Relaxed structures from a DFT study of Mo substituting for Si at the (114)[1-10] symmetric tilt grain boundary in C11b WSi2

They can include metastable forms and reference structures, such as a clean host or a free molecule. Learned potentials proposed many of the starting structures, and made any amorphous part.

A slab (1 Mo, 95 Si and 48 W atoms), relaxed in r2SCAN with the first 24 atoms held:
144
Lattice="6.8128 -5.9878 0 6.8128 5.9878 0 0 0 37.21" pbc="T T F"
Si 1.984 0.124 16.901
Si 6.526 0.124 16.901
Si 11.068 0.124 16.901
Si 6.538 -2.527 17.208
Si 4.267 3.461 17.208
Si 8.809 3.461 17.208
W 6.48 -5.102 17.763
W 4.209 0.886 17.763
W 8.751 0.886 17.763
Si 4.564 -1.54 18.155
Si 9.106 -1.54 18.155
Si 6.835 4.448 18.155
Si 7.688 -3.392 19.041
Si 5.416 2.596 19.041
Si 9.958 2.596 19.041
W 2.389 -0.975 19.374
W 6.931 -0.975 19.374
W 11.473 -0.975 19.374
Si 2.749 1.519 19.88
Si 7.291 1.519 19.88
Si 11.833 1.519 19.88
Si 4.812 -1.76 20.519
Si 9.355 -1.76 20.519
Si 7.083 4.228 20.519
Si 6.554 -5.511 6.497
Si 4.283 0.477 6.497
Si 8.825 0.477 6.497
W 2.011 0.802 7.521
W 6.553 0.802 7.521
W 11.095 0.802 7.521
Si 1.989 -1.669 7.926
Si 6.531 -1.669 7.926
Si 11.073 -1.669 7.926
Si 6.547 -4.018 8.268
Si 4.276 1.97 8.268
Si 8.818 1.97 8.268
W 4.269 -0.77 8.922
W 8.811 -0.77 8.922
W 6.54 5.218 8.922
Si 4.272 -3.313 9.293
Si 8.814 -3.313 9.293
Si 6.543 2.674 9.293
Si 1.999 0.069 9.887
Si 6.541 0.069 9.887
Si 11.083 0.069 9.887
W 6.542 -2.484 10.414
W 4.271 3.503 10.414
W 8.813 3.503 10.414
Si 6.541 -5.044 10.832
Si 4.27 0.944 10.832
Si 8.812 0.944 10.833
Si 4.27 -1.64 11.351
Si 8.812 -1.64 11.351
Si 6.541 4.347 11.351
W 8.813 -4.191 11.864
W 6.542 1.797 11.864
W 11.084 1.797 11.864
Si 1.999 -0.769 12.36
Si 6.541 -0.769 12.36
Si 11.083 -0.769 12.36
Si 6.542 -3.347 12.845
Si 4.271 2.641 12.845
Si 8.813 2.641 12.845
W 4.27 0.079 13.333
W 8.812 0.079 13.333
W 13.354 0.079 13.333
Si 4.269 -2.494 13.857
Si 8.811 -2.494 13.857
Si 6.54 3.494 13.857
Si 2.001 0.923 14.329
Si 6.542 0.923 14.329
Si 11.084 0.923 14.329
W 1.998 -1.629 14.84
W 6.54 -1.629 14.841
W 11.082 -1.629 14.84
Si 6.549 -4.224 15.323
Si 4.278 1.764 15.323
Si 8.82 1.764 15.323
Si 4.258 -0.766 15.773
Si 8.8 -0.766 15.773
Si 6.529 5.222 15.773
W 4.295 -3.345 16.299
W 8.837 -3.345 16.299
W 6.566 2.643 16.298
W 7.21 -5.221 20.93
W 4.938 0.768 20.923
W 9.482 0.769 20.923
Si 7.103 -2.662 21.403
Si 4.833 3.328 21.408
Si 9.375 3.329 21.408
Si 2.621 -0.078 21.881
Si 7.166 -0.077 21.878
Si 11.711 -0.078 21.881
W 4.877 -3.505 22.37
W 9.407 -3.505 22.37
W 7.142 2.487 22.369
Si 4.885 -0.915 22.913
Si 9.431 -0.915 22.913
Si 7.159 5.076 22.937
Si 7.147 -4.353 23.374
Si 4.873 1.637 23.361
Si 9.421 1.637 23.361
W 2.617 -1.787 23.862
W 7.161 -1.788 23.856
W 4.891 4.201 23.862
Si 2.602 0.774 24.379
Si 7.153 0.782 24.361
Si 11.705 0.775 24.38
Si 4.889 -2.642 24.84
Si 9.425 -2.642 24.84
Si 7.157 3.353 24.863
W 4.868 -0.064 25.341
W 9.445 -0.063 25.34
W 0.343 -0.066 25.403
Si 7.156 -3.537 25.898
Si 4.889 2.487 25.868
Si 9.424 2.487 25.868
Si 7.156 -0.877 26.307
Si 2.593 -0.94 26.381
Si 11.718 -0.939 26.381
W 2.607 1.636 26.794
W 11.707 1.637 26.795
W 7.157 1.652 26.781
Si 4.867 -1.784 27.287
Si 9.448 -1.783 27.288
Si 7.156 4.219 27.386
Si 4.874 0.781 27.89
Si 9.439 0.781 27.888
W 7.159 -2.444 28.237
W 4.836 3.296 28.314
W 9.476 3.298 28.313
Mo 7.159 -5.008 28.442
Si 2.63 -0.073 28.846
Si 11.684 -0.068 28.849
Si 7.157 0.084 28.91
Si 7.159 2.399 29.244
Si 5.084 -3.543 29.26
Si 9.236 -3.543 29.257
W 4.882 -1.067 29.673
W 9.432 -1.062 29.672
W 7.158 4.807 29.787
Si 7.157 -1.329 30.749
Si 2.658 -1.429 30.765
Si 11.657 -1.43 30.764

A slab (1 Mo, 95 Si and 48 W atoms), relaxed in r2SCAN with the first 24 atoms held:
144
Lattice="6.8128 -5.9878 0 6.8128 5.9878 0 0 0 37.21" pbc="T T F"
Si 1.984 0.124 16.901
Si 6.526 0.124 16.901
Si 11.068 0.124 16.901
Si 6.538 -2.527 17.208
Si 4.267 3.461 17.208
Si 8.809 3.461 17.208
W 6.48 -5.102 17.763
W 4.209 0.886 17.763
W 8.751 0.886 17.763
Si 4.564 -1.54 18.155
Si 9.106 -1.54 18.155
Si 6.835 4.448 18.155
Si 7.688 -3.392 19.041
Si 5.416 2.596 19.041
Si 9.958 2.596 19.041
W 2.389 -0.975 19.374
W 6.931 -0.975 19.374
W 11.473 -0.975 19.374
Si 2.749 1.519 19.88
Si 7.291 1.519 19.88
Si 11.833 1.519 19.88
Si 4.812 -1.76 20.519
Si 9.355 -1.76 20.519
Si 7.083 4.228 20.519
Si 6.554 -5.511 6.497
Si 4.283 0.477 6.497
Si 8.825 0.477 6.497
W 2.011 0.802 7.521
W 6.553 0.802 7.521
W 11.095 0.802 7.522
Si 1.988 -1.669 7.926
Si 6.53 -1.67 7.926
Si 11.073 -1.669 7.926
Si 6.547 -4.018 8.268
Si 4.276 1.97 8.268
Si 8.818 1.97 8.268
W 4.268 -0.77 8.922
W 8.81 -0.77 8.922
W 6.539 5.218 8.922
Si 4.272 -3.313 9.293
Si 8.814 -3.313 9.293
Si 6.543 2.674 9.293
Si 1.999 0.069 9.887
Si 6.541 0.069 9.887
Si 11.082 0.069 9.887
W 6.542 -2.485 10.414
W 4.271 3.503 10.414
W 8.813 3.503 10.414
Si 6.541 -5.044 10.833
Si 4.27 0.944 10.833
Si 8.812 0.944 10.833
Si 4.27 -1.641 11.351
Si 8.812 -1.64 11.351
Si 6.541 4.347 11.351
W 8.813 -4.191 11.864
W 6.542 1.796 11.864
W 11.084 1.796 11.864
Si 1.999 -0.769 12.36
Si 6.541 -0.769 12.36
Si 11.083 -0.769 12.36
Si 6.542 -3.347 12.845
Si 4.271 2.641 12.845
Si 8.813 2.641 12.845
W 4.27 0.079 13.333
W 8.812 0.079 13.333
W 13.354 0.079 13.333
Si 4.269 -2.494 13.857
Si 8.811 -2.494 13.857
Si 6.54 3.494 13.857
Si 2 0.923 14.329
Si 6.542 0.923 14.329
Si 11.084 0.923 14.329
W 1.998 -1.629 14.84
W 6.54 -1.629 14.84
W 11.082 -1.629 14.841
Si 6.549 -4.224 15.323
Si 4.278 1.764 15.323
Si 8.82 1.764 15.323
Si 4.258 -0.766 15.773
Si 8.8 -0.766 15.773
Si 6.529 5.222 15.773
W 4.295 -3.346 16.299
W 8.837 -3.345 16.299
W 6.566 2.642 16.299
W 7.21 -5.218 20.928
W 4.938 0.77 20.924
W 9.481 0.77 20.924
Si 7.104 -2.658 21.407
Si 4.832 3.328 21.406
Si 9.375 3.329 21.406
Si 2.623 -0.076 21.88
Si 7.165 -0.074 21.88
Si 11.708 -0.076 21.88
W 4.87 -3.502 22.371
W 9.413 -3.502 22.372
W 7.141 2.486 22.379
Si 4.885 -0.916 22.913
Si 9.432 -0.916 22.914
Si 7.159 5.078 22.925
Si 7.146 -4.354 23.366
Si 4.873 1.636 23.361
Si 9.419 1.636 23.361
W 2.62 -1.781 23.866
W 7.161 -1.785 23.86
W 4.888 4.208 23.866
Si 2.613 0.775 24.375
Si 7.152 0.756 24.362
Si 11.693 0.775 24.375
Si 4.886 -2.634 24.846
Si 9.425 -2.634 24.846
Si 7.156 3.363 24.848
W 4.887 -0.065 25.349
W 9.424 -0.065 25.349
W 0.342 -0.058 25.363
Si 7.156 -3.488 25.861
Si 4.884 2.495 25.867
Si 9.428 2.496 25.868
Si 2.598 -0.926 26.389
Si 7.155 -0.904 26.42
Si 11.712 -0.926 26.39
W 2.637 1.646 26.8
W 7.155 1.632 26.816
W 11.675 1.646 26.8
Si 4.867 -1.81 27.319
Si 9.445 -1.81 27.32
Si 7.157 4.234 27.393
Si 7.155 -5.126 27.887
Si 4.887 0.753 27.879
Si 9.426 0.752 27.878
W 7.156 -2.603 28.285
W 4.924 3.342 28.303
W 9.389 3.342 28.302
Si 2.638 0.077 28.887
Si 11.673 0.08 28.89
Mo 7.157 0.533 29.113
Si 4.904 -3.52 29.277
Si 9.411 -3.521 29.275
W 4.862 -1.077 29.682
W 9.45 -1.077 29.681
Si 7.16 2.82 29.727
W 7.156 5.149 29.744
Si 7.156 -1.399 30.639
Si 2.596 -1.285 30.757
Si 11.716 -1.288 30.756

A slab (1 Mo, 95 Si and 48 W atoms), relaxed in r2SCAN with the first 24 atoms held:
144
Lattice="6.8128 -5.9878 0 6.8128 5.9878 0 0 0 37.21" pbc="T T F"
Si 1.984 0.124 16.901
Si 6.526 0.124 16.901
Si 11.068 0.124 16.901
Si 6.538 -2.527 17.208
Si 4.267 3.461 17.208
Si 8.809 3.461 17.208
W 6.48 -5.102 17.763
W 4.209 0.886 17.763
W 8.751 0.886 17.763
Si 4.564 -1.54 18.155
Si 9.106 -1.54 18.155
Si 6.835 4.448 18.155
Si 7.688 -3.392 19.041
Si 5.416 2.596 19.041
Si 9.958 2.596 19.041
W 2.389 -0.975 19.374
W 6.931 -0.975 19.374
W 11.473 -0.975 19.374
Si 2.749 1.519 19.88
Si 7.291 1.519 19.88
Si 11.833 1.519 19.88
Si 4.812 -1.76 20.519
Si 9.355 -1.76 20.519
Si 7.083 4.228 20.519
Si 6.554 -5.511 6.496
Si 4.283 0.477 6.496
Si 8.825 0.477 6.496
W 2.011 0.802 7.521
W 6.553 0.802 7.521
W 11.095 0.802 7.521
Si 1.989 -1.669 7.926
Si 6.531 -1.669 7.926
Si 11.073 -1.669 7.926
Si 6.547 -4.017 8.267
Si 4.276 1.97 8.267
Si 8.818 1.97 8.267
W 4.268 -0.77 8.922
W 8.81 -0.77 8.922
W 6.54 5.218 8.922
Si 4.272 -3.313 9.293
Si 8.814 -3.313 9.293
Si 6.543 2.674 9.293
Si 1.999 0.069 9.886
Si 6.541 0.069 9.886
Si 11.083 0.069 9.886
W 6.542 -2.484 10.414
W 4.271 3.503 10.414
W 8.813 3.503 10.414
Si 6.541 -5.044 10.832
Si 4.27 0.944 10.832
Si 8.812 0.944 10.832
Si 4.27 -1.64 11.351
Si 8.812 -1.64 11.351
Si 6.541 4.347 11.351
W 8.813 -4.191 11.864
W 6.542 1.797 11.864
W 11.084 1.797 11.864
Si 1.999 -0.769 12.36
Si 6.541 -0.769 12.36
Si 11.083 -0.769 12.36
Si 6.542 -3.347 12.845
Si 4.271 2.641 12.845
Si 8.813 2.641 12.845
W 4.27 0.079 13.333
W 8.812 0.079 13.333
W 13.354 0.079 13.333
Si 4.269 -2.494 13.857
Si 8.811 -2.494 13.857
Si 6.54 3.494 13.857
Si 2.001 0.923 14.329
Si 6.542 0.923 14.329
Si 11.084 0.923 14.329
W 1.998 -1.629 14.84
W 6.54 -1.629 14.84
W 11.082 -1.629 14.84
Si 6.549 -4.224 15.323
Si 4.278 1.764 15.323
Si 8.82 1.764 15.323
Si 4.258 -0.766 15.773
Si 8.8 -0.766 15.773
Si 6.529 5.222 15.773
W 4.295 -3.345 16.298
W 8.837 -3.345 16.299
W 6.566 2.643 16.299
W 7.209 -5.22 20.924
W 4.939 0.769 20.925
W 9.482 0.768 20.926
Si 7.102 -2.66 21.404
Si 4.833 3.328 21.408
Si 9.374 3.326 21.403
Si 2.622 -0.077 21.878
Si 7.167 -0.077 21.88
Si 11.707 -0.077 21.882
W 4.87 -3.502 22.371
W 9.411 -3.502 22.37
W 7.141 2.485 22.371
Si 4.886 -0.911 22.92
Si 9.433 -0.913 22.924
Si 7.156 5.071 22.921
Si 7.145 -4.355 23.359
Si 4.875 1.637 23.366
Si 9.418 1.631 23.365
W 2.616 -1.789 23.85
W 7.162 -1.784 23.857
W 4.891 4.206 23.867
Si 2.607 0.771 24.37
Si 7.152 0.773 24.378
Si 11.695 0.774 24.382
Si 4.885 -2.641 24.845
Si 9.43 -2.634 24.852
Si 7.153 3.339 24.851
W 0.343 -0.065 25.358
W 4.876 -0.06 25.351
W 9.428 -0.062 25.369
Si 7.15 -3.508 25.827
Si 4.877 2.486 25.872
Si 9.427 2.486 25.865
Si 2.605 -0.932 26.322
Si 7.156 -0.892 26.368
Si 11.695 -0.912 26.396
W 7.162 1.647 26.804
W 2.618 1.657 26.82
W 11.716 1.652 26.812
Si 4.863 -1.77 27.319
Si 9.443 -1.804 27.349
Si 7.121 4.184 27.322
Si 7.147 -5.2 27.936
Si 9.423 0.804 27.937
Si 4.928 0.856 27.985
W 7.15 -2.651 28.241
W 4.864 3.366 28.3
W 9.408 3.39 28.25
Si 2.67 -0.118 28.692
Si 7.165 0.076 29.091
Si 11.726 0.145 29.051
Si 4.755 -3.502 29.312
Si 7.214 2.452 29.293
Mo 8.986 -3.691 29.536
W 4.905 -1.06 29.705
W 9.477 -1.132 29.71
W 7.18 4.927 29.711
Si 7.204 -1.76 30.667
Si 11.729 -1.497 30.724
Si 2.618 -0.994 30.834

A slab (1 Mo, 95 Si and 48 W atoms), relaxed in r2SCAN with the first 24 atoms held:
144
Lattice="6.8128 -5.9878 0 6.8128 5.9878 0 0 0 37.21" pbc="T T F"
Si 1.984 0.124 16.901
Si 6.526 0.124 16.901
Si 11.068 0.124 16.901
Si 6.538 -2.527 17.208
Si 4.267 3.461 17.208
Si 8.809 3.461 17.208
W 6.48 -5.102 17.763
W 4.209 0.886 17.763
W 8.751 0.886 17.763
Si 4.564 -1.54 18.155
Si 9.106 -1.54 18.155
Si 6.835 4.448 18.155
Si 7.688 -3.392 19.041
Si 5.416 2.596 19.041
Si 9.958 2.596 19.041
W 2.389 -0.975 19.374
W 6.931 -0.975 19.374
W 11.473 -0.975 19.374
Si 2.749 1.519 19.88
Si 7.291 1.519 19.88
Si 11.833 1.519 19.88
Si 4.812 -1.76 20.519
Si 9.355 -1.76 20.519
Si 7.083 4.228 20.519
Si 6.554 -5.511 6.496
Si 4.283 0.477 6.496
Si 8.825 0.477 6.496
W 2.011 0.801 7.521
W 6.553 0.801 7.521
W 11.095 0.801 7.521
Si 1.989 -1.67 7.926
Si 6.531 -1.67 7.926
Si 11.073 -1.67 7.926
Si 6.547 -4.018 8.267
Si 4.276 1.97 8.267
Si 8.818 1.97 8.267
W 4.268 -0.77 8.922
W 8.81 -0.77 8.922
W 6.539 5.218 8.922
Si 4.272 -3.314 9.293
Si 8.814 -3.314 9.293
Si 6.543 2.674 9.293
Si 1.999 0.069 9.886
Si 6.541 0.069 9.886
Si 11.083 0.069 9.886
W 6.542 -2.485 10.414
W 4.271 3.503 10.414
W 8.813 3.503 10.414
Si 6.541 -5.044 10.832
Si 4.27 0.944 10.832
Si 8.812 0.944 10.832
Si 4.27 -1.641 11.351
Si 8.812 -1.641 11.351
Si 6.541 4.347 11.351
W 8.813 -4.191 11.863
W 6.542 1.796 11.863
W 11.084 1.796 11.863
Si 1.999 -0.769 12.36
Si 6.541 -0.769 12.36
Si 11.083 -0.769 12.36
Si 6.542 -3.347 12.845
Si 4.271 2.641 12.845
Si 8.813 2.641 12.845
W 4.27 0.079 13.333
W 8.812 0.079 13.333
W 13.354 0.079 13.333
Si 4.269 -2.494 13.857
Si 8.811 -2.494 13.857
Si 6.54 3.494 13.857
Si 2 0.923 14.329
Si 6.542 0.923 14.329
Si 11.084 0.923 14.329
W 1.998 -1.629 14.84
W 6.54 -1.629 14.84
W 11.082 -1.629 14.84
Si 6.549 -4.224 15.323
Si 4.278 1.764 15.323
Si 8.82 1.764 15.323
Si 4.258 -0.766 15.773
Si 8.8 -0.766 15.773
Si 6.529 5.222 15.773
W 4.295 -3.345 16.298
W 8.837 -3.345 16.298
W 6.566 2.643 16.298
W 7.212 -5.22 20.92
W 4.94 0.769 20.924
W 9.483 0.769 20.924
Si 7.104 -2.66 21.402
Si 4.834 3.328 21.409
Si 9.376 3.328 21.408
Si 2.624 -0.077 21.881
Si 7.167 -0.076 21.88
Si 11.709 -0.078 21.88
W 4.874 -3.504 22.368
W 9.413 -3.504 22.368
W 7.143 2.485 22.37
Si 4.887 -0.911 22.921
Si 9.433 -0.912 22.921
Si 7.161 5.071 22.923
Si 7.147 -4.361 23.35
Si 4.878 1.637 23.367
Si 9.419 1.637 23.367
W 2.619 -1.786 23.862
W 7.163 -1.788 23.857
W 4.893 4.202 23.862
Si 2.61 0.774 24.38
Si 7.155 0.776 24.379
Si 11.701 0.774 24.38
Si 4.881 -2.631 24.849
Si 9.436 -2.632 24.849
Si 7.159 3.338 24.857
W 4.879 -0.06 25.347
W 9.437 -0.06 25.348
W 0.345 -0.076 25.355
Si 7.158 -3.538 25.788
Si 4.88 2.488 25.879
Si 9.437 2.488 25.879
Si 2.616 -0.913 26.387
Si 7.158 -0.887 26.366
Si 11.7 -0.913 26.388
W 2.612 1.655 26.824
W 7.159 1.655 26.808
W 11.707 1.656 26.823
Si 4.883 -1.78 27.312
Si 9.437 -1.78 27.312
Si 7.159 4.194 27.335
Si 7.16 -5.191 27.919
Si 4.955 0.821 27.95
Si 9.363 0.822 27.951
W 7.16 -2.658 28.209
W 4.89 3.367 28.299
W 9.428 3.367 28.299
Si 2.618 0.091 28.929
Si 11.702 0.093 28.931
Si 7.159 0.128 29.314
Si 7.163 2.464 29.292
Si 4.952 -3.519 29.36
Si 9.367 -3.52 29.363
W 4.9 -1.056 29.677
W 9.419 -1.056 29.678
W 7.16 4.931 29.706
Mo 7.164 -2.137 30.565
Si 2.637 -1.378 30.716
Si 11.683 -1.383 30.714

A slab (1 Mo, 95 Si and 48 W atoms), relaxed in r2SCAN with the first 24 atoms held:
144
Lattice="6.8128 -5.9878 0 6.8128 5.9878 0 0 0 37.21" pbc="T T F"
Si 1.984 0.124 16.901
Si 6.526 0.124 16.901
Si 11.068 0.124 16.901
Si 6.538 -2.527 17.208
Si 4.267 3.461 17.208
Si 8.809 3.461 17.208
W 6.48 -5.102 17.763
W 4.209 0.886 17.763
W 8.751 0.886 17.763
Si 4.564 -1.54 18.155
Si 9.106 -1.54 18.155
Si 6.835 4.448 18.155
Si 7.688 -3.392 19.041
Si 5.416 2.596 19.041
Si 9.958 2.596 19.041
W 2.389 -0.975 19.374
W 6.931 -0.975 19.374
W 11.473 -0.975 19.374
Si 2.749 1.519 19.88
Si 7.291 1.519 19.88
Si 11.833 1.519 19.88
Si 4.812 -1.76 20.519
Si 9.355 -1.76 20.519
Si 7.083 4.228 20.519
Si 6.548 -5.279 6.429
Si 8.85 -0.073 6.534
Si 4.23 0.399 6.477
Mo 7.844 -2.432 7.263
Si 5.598 -1.701 7.336
W 6.569 0.657 7.473
W 11.076 0.757 7.513
W 1.975 0.884 7.497
Si 11.18 -1.695 7.883
Si 8.752 4.28 7.915
Si 8.817 1.854 8.11
Si 4.321 1.904 8.263
Si 6.404 -4.148 8.47
W 6.562 5.269 8.927
W 8.868 -0.831 8.986
W 4.168 -0.749 8.964
Si 4.203 -3.308 9.289
Si 6.568 2.653 9.266
Si 8.903 -3.385 9.387
Si 6.539 0.034 9.847
Si 1.969 0.075 9.895
Si 11.098 0.073 9.898
W 6.519 -2.479 10.383
W 4.279 3.513 10.401
W 8.8 3.502 10.4
Si 4.28 0.953 10.849
Si 8.801 0.969 10.831
Si 6.538 -5.051 10.875
Si 6.552 4.352 11.344
Si 4.267 -1.639 11.355
Si 8.811 -1.646 11.388
W 6.535 1.796 11.845
W 8.811 -4.19 11.869
W 11.085 1.799 11.861
Si 1.999 -0.775 12.359
Si 6.528 -0.765 12.354
Si 11.086 -0.765 12.368
Si 6.544 -3.332 12.825
Si 4.269 2.64 12.846
Si 8.809 2.637 12.837
W 4.264 0.08 13.337
W 8.809 0.079 13.335
W 13.355 0.081 13.338
Si 4.265 -2.496 13.859
Si 8.809 -2.498 13.868
Si 6.54 3.493 13.854
Si 2 0.918 14.339
Si 6.538 0.925 14.326
Si 11.083 0.925 14.332
W 1.996 -1.63 14.836
W 6.539 -1.628 14.834
W 11.08 -1.628 14.836
Si 6.547 -4.221 15.321
Si 4.279 1.763 15.324
Si 8.817 1.762 15.322
Si 4.258 -0.766 15.775
Si 8.797 -0.765 15.775
Si 6.528 5.221 15.775
W 4.295 -3.345 16.298
W 8.837 -3.345 16.3
W 6.566 2.643 16.296
W 7.21 -5.219 20.923
W 4.939 0.768 20.922
W 9.482 0.768 20.922
Si 7.104 -2.66 21.407
Si 4.833 3.327 21.407
Si 9.375 3.327 21.407
Si 2.623 -0.077 21.881
Si 7.166 -0.077 21.88
Si 11.709 -0.076 21.881
W 4.871 -3.503 22.368
W 9.413 -3.503 22.368
W 7.142 2.485 22.366
Si 4.888 -0.914 22.92
Si 9.43 -0.914 22.921
Si 7.16 5.073 22.924
Si 7.147 -4.355 23.365
Si 4.877 1.633 23.364
Si 9.418 1.634 23.364
W 2.618 -1.786 23.861
W 7.161 -1.789 23.856
W 4.892 4.202 23.861
Si 2.61 0.773 24.375
Si 7.154 0.77 24.374
Si 11.698 0.774 24.376
Si 4.888 -2.641 24.847
Si 9.427 -2.641 24.846
Si 7.158 3.341 24.849
W 4.887 -0.066 25.348
W 9.427 -0.066 25.349
W 0.344 -0.064 25.355
Si 7.157 -3.492 25.872
Si 4.882 2.484 25.866
Si 9.432 2.484 25.867
Si 2.608 -0.92 26.371
Si 7.157 -0.897 26.392
Si 11.706 -0.92 26.372
W 2.619 1.642 26.808
W 11.697 1.642 26.808
W 7.158 1.652 26.801
Si 4.878 -1.786 27.298
Si 9.438 -1.787 27.297
Si 7.157 4.187 27.321
Si 7.158 -5.167 27.933
Si 4.921 0.834 27.934
Si 9.395 0.835 27.936
W 7.158 -2.61 28.258
W 4.871 3.375 28.296
W 9.444 3.376 28.297
Si 2.625 0.097 28.906
Si 11.694 0.102 28.911
Si 7.159 -0.066 29.057
Si 4.983 -3.496 29.303
Si 9.33 -3.5 29.302
Si 7.159 2.389 29.25
W 4.812 -1.038 29.629
W 9.51 -1.042 29.629
W 7.161 4.878 29.696
Si 2.588 -1.331 30.734
Si 11.736 -1.335 30.732

A slab (96 Si and 48 W atoms), relaxed in r2SCAN with the first 24 atoms held:
144
Lattice="6.8128 -5.9878 0 6.8128 5.9878 0 0 0 37.21" pbc="T T F"
Si 1.984 0.124 16.901
Si 6.526 0.124 16.901
Si 11.068 0.124 16.901
Si 6.538 -2.527 17.208
Si 4.267 3.461 17.208
Si 8.809 3.461 17.208
W 6.48 -5.102 17.763
W 4.209 0.886 17.763
W 8.751 0.886 17.763
Si 4.564 -1.54 18.155
Si 9.106 -1.54 18.155
Si 6.835 4.448 18.155
Si 7.688 -3.392 19.041
Si 5.416 2.596 19.041
Si 9.958 2.596 19.041
W 2.389 -0.975 19.374
W 6.931 -0.975 19.374
W 11.473 -0.975 19.374
Si 2.749 1.519 19.88
Si 7.291 1.519 19.88
Si 11.833 1.519 19.88
Si 4.812 -1.76 20.519
Si 9.355 -1.76 20.519
Si 7.083 4.228 20.519
Si 6.548 -5.46 6.476
Si 8.813 0.004 6.479
Si 4.265 0.53 6.474
Si 8.802 -2.507 6.92
W 6.513 0.81 7.515
W 11.112 0.809 7.515
W 2 0.9 7.487
Si 2 -1.708 7.928
Si 6.604 -1.64 7.907
Si 11.018 -1.641 7.906
Si 8.812 1.845 8.164
Si 6.534 -4.057 8.331
Si 4.278 1.935 8.327
W 4.265 -0.753 8.898
W 6.546 5.235 8.899
W 8.812 -0.807 8.99
Si 4.225 -3.309 9.283
Si 6.583 2.678 9.284
Si 8.812 -3.344 9.374
Si 2 0.077 9.861
Si 6.541 0.079 9.886
Si 11.083 0.078 9.887
W 6.537 -2.489 10.402
W 4.273 3.498 10.403
W 8.811 3.519 10.403
Si 6.538 -5.05 10.842
Si 4.273 0.938 10.842
Si 8.812 0.973 10.833
Si 4.266 -1.636 11.337
Si 6.543 4.352 11.337
Si 8.811 -1.641 11.389
W 8.812 -4.192 11.873
W 6.538 1.796 11.866
W 11.086 1.797 11.866
Si 1.999 -0.769 12.35
Si 6.536 -0.765 12.361
Si 11.087 -0.765 12.362
Si 6.542 -3.347 12.845
Si 4.27 2.641 12.845
Si 8.812 2.643 12.838
W 4.268 0.079 13.332
W 8.812 0.08 13.338
W 13.355 0.078 13.332
Si 4.268 -2.492 13.855
Si 8.81 -2.496 13.867
Si 6.54 3.496 13.855
Si 2 0.92 14.334
Si 6.541 0.927 14.329
Si 11.085 0.927 14.329
W 1.998 -1.628 14.838
W 6.539 -1.628 14.838
W 11.082 -1.628 14.839
Si 6.548 -4.224 15.323
Si 4.277 1.764 15.323
Si 8.819 1.765 15.323
Si 4.257 -0.766 15.773
Si 8.8 -0.764 15.774
Si 6.529 5.221 15.774
W 4.296 -3.345 16.298
W 8.837 -3.345 16.303
W 6.565 2.643 16.298
W 7.21 -5.219 20.923
W 4.939 0.768 20.922
W 9.482 0.768 20.923
Si 7.103 -2.66 21.407
Si 4.833 3.327 21.407
Si 9.375 3.327 21.407
Si 2.623 -0.077 21.881
Si 7.166 -0.077 21.88
Si 11.709 -0.077 21.881
W 4.87 -3.503 22.369
W 9.413 -3.503 22.368
W 7.142 2.485 22.366
Si 4.887 -0.914 22.92
Si 9.43 -0.914 22.921
Si 7.159 5.073 22.924
Si 7.147 -4.355 23.365
Si 4.877 1.633 23.364
Si 9.417 1.633 23.364
W 2.617 -1.787 23.861
W 7.161 -1.79 23.856
W 4.892 4.202 23.861
Si 2.609 0.773 24.376
Si 7.153 0.769 24.374
Si 11.697 0.773 24.376
Si 4.887 -2.641 24.847
Si 9.426 -2.641 24.846
Si 7.157 3.341 24.849
W 4.886 -0.066 25.348
W 9.426 -0.066 25.349
W 0.343 -0.064 25.355
Si 7.156 -3.492 25.873
Si 4.881 2.483 25.866
Si 9.432 2.483 25.867
Si 2.607 -0.92 26.371
Si 7.156 -0.898 26.392
Si 11.705 -0.92 26.372
W 2.619 1.642 26.808
W 11.696 1.642 26.809
W 7.158 1.652 26.801
Si 4.877 -1.786 27.298
Si 9.437 -1.788 27.297
Si 7.156 4.187 27.322
Si 7.157 -5.168 27.933
Si 4.921 0.833 27.934
Si 9.394 0.834 27.936
W 7.157 -2.611 28.258
W 4.87 3.375 28.296
W 9.443 3.376 28.297
Si 2.624 0.096 28.906
Si 11.693 0.101 28.911
Si 7.159 -0.067 29.057
Si 4.982 -3.497 29.304
Si 9.329 -3.5 29.302
Si 7.158 2.389 29.251
W 4.812 -1.038 29.629
W 9.509 -1.042 29.629
W 7.161 4.877 29.696
Si 2.587 -1.331 30.734
Si 11.735 -1.336 30.732
